Computed values

* hexagonal Ru (P63/mmc), brittle cleavage along a (0001) sheet of Ni solutes occupying Ru lattice sites, nickel sheet concentration 3.95/nm², equivalent to 1 in every 4 primitive planar cells, neutral supercell, split at an interlayer distance of 2.13 Å: r2SCAN+rVV10 on r2SCAN geometries (remark: the same calculation in r2SCAN missed its lab check) change in relaxed work of separation per Ni atom (bulk-to-surface segregation energy, negative if embrittling) -0.54 eV, relaxed (W_sep − W_sep,pure)/W_sep,pure -5.3 %